{"compound": "a single Ti adatom on Rh(111) under 3% of biaxial compression", "method": "transition-state theory on r2SCAN+rVV10 with PBEsol's prefactor", "remark": "not checked against measurements; the slab's magnetism may be an artefact", "jump rate per path along the easiest diffusion direction at 25 °C [s⁻¹]": 8.1e+07, "jump rate per path along the easiest diffusion direction at 100 °C [s⁻¹]": 6.7e+08, "jump rate per path along the easiest diffusion direction at 250 °C [s⁻¹]": 7.4e+09, "jump rate per path along the easiest diffusion direction at 400 °C [s⁻¹]": 2.8e+10}